Computed values

crystal	space group	system	method	remark	result
Sr2HfSnO6	P21/c	neutral vacancy on the O sublattice (VO) (site 2 of 3), 40-atom simulation cell	DFT-PBEsol	-	computed largest energy gap near the Fermi level 2.713 eV; computed occupied-unoccupied gap 2.713 eV
WTi5C4Si2	P3m1	neutral vacancy on the Si sublattice (VSi) (next to 3 Ti and 3 W), 48-atom simulation cell	DFT-PBEsol	-	electronic density of states near the Fermi level (within about 0.4 eV) 0.351 states/eV per atom
NbMo3	P4/mmm	Sn incorporated on the Nb sublattice (SnNb), site fraction 1/8	DFT-PBEsol	-	electronic density of states near the Fermi level (within about 0.4 eV) 0.621 states/eV per atom
purple plague (AuAl2)	Fm-3m	Mo substituting for Au, 12.5% Mo	DFT (r2SCAN)	-	a 6.024 angstrom; average nearest-neighbor distance at the 8-coordinate dopant site 2.575 angstrom; ΔV/V (per-atom volumes) 0.962 %
Nb2CN	Imm2	-	DFT (LDA)	-	computed band gap 0.00 eV
Ni3Cu2Al(0001) surface	P-3m1	thickness t = 12.3 Å	DFT-PBEsol	-	electronic density of states near the Fermi level (within about 0.2 eV) 0.971 states/eV per atom
Rb2CuF5	P4/mmm	-	vdW-DF-cx	-	computed largest energy gap near the Fermi level 4.133 eV; computed occupied-unoccupied gap 0.031 eV
Hf5Ti2C7	P-1	-	HISS	-	electronic density of states near the Fermi level (within about 0.4 eV) 0.088 states/eV per atom
MgFeF4(001) surface	C2/c	thickness t = 3.6 Å	DFT-PBEsol	-	electron affinity χ 4.69 eV
In3AlAsSb3	P3m1	Zn incorporated on the Al sublattice (ZnAl), site fraction 1/4	DFT (r2SCAN)	-	a 4.447 angstrom; unit cell dimension c 14.87 angstrom; average nearest-neighbor distance at the 4-coordinate dopant site 2.653 angstrom; ΔV/V (per-atom volumes) -0.560 %
Cu2Al3	P-3m1	Sc incorporated on the Al sublattice (ScAl) (6-fold site), site fraction 1/27	r²SCAN+SOC	doubtful: it includes the strain energy of another functional's geometry	substitution energy 0.22 eV
Ca3Ag2Ge4(010) surface	C2/m	thickness t = 6.5 Å	BEEF-vdW	-	electronic density of states near the Fermi level (within about 0.2 eV) 0.486 states/eV per atom
Ta3W3C2N4	P3m1	-	hybrid DFT (HSE06)	-	elastic modulus C33 953.9 GPa; elastic modulus C44 268.4 GPa; isotropic Poisson ratio (VRH) 0.209
Co8CuIrAl10	P2/m	-	MS1	doubtful: it includes the strain energy of another functional's geometry	formation energy from the elements -0.66 eV/atom
theta-Al2O3	-	Ni incorporated on the Al sublattice (NiAl) (4-fold site), site fraction 1/16	PBEsol+DMFT	-	largest persistent d-electron local moment in the paramagnet 2.678 Bohr magnetons; largest instantaneous d-shell magnetic moment 2.726 Bohr magnetons
SrMgSe2(11-20) surface	R-3m	thickness t = 10.3 Å	PBEsol+D3	-	electron affinity χ 2.51 eV
CaY2Cu	P4/mmm	-	DFT-PBEsol	-	elastic modulus C13 27.81 GPa; elastic modulus C33 59.26 GPa; elastic modulus C44 19.97 GPa; isotropic Poisson ratio (VRH) 0.291; vL (polycrystal) 3.998 km s⁻¹; polycrystalline transverse sound velocity 2.170 km s⁻¹
HfTa2Nb2C5	C2/m	-	hybrid DFT (HSE06)	-	electronic density of states near the Fermi level (within about 0.4 eV) 0.258 states/eV per atom
tetragonal CrB	-	-	DFT (r2SCAN)	-	electronic density of states near the Fermi level (within about 0.2 eV) 0.486 states/eV per atom
LiCd2GaSe2S2	Fmm2	-	DFT (r2SCAN)	-	polycrystalline transverse sound velocity 2.026 km s⁻¹; θD from the mean sound velocity 233.3 K
YCuSb2(100) surface	P4/nmm	thickness t = 8.5 Å	DFT-PBEsol	-	electronic density of states near the Fermi level (within about 0.2 eV) 0.464 states/eV per atom
SnGeS2Se2	Cm	free-standing 2D crystal, number of layers: 1	rev-vdW-DF2	doubtful	electron band mass 0.38 m_e
Sc4ZrRh5	P4/mmm	(110) surface, 9.0 Å film	HSE03	doubtful: it includes the strain energy of another functional's geometry	surface energy γ 1.68 J/m^2
LaY2AlC	P2/m	Zr substituting for La, 1 in 6	WC	-	electronic density of states near the Fermi level (within about 0.4 eV) 0.537 states/eV per atom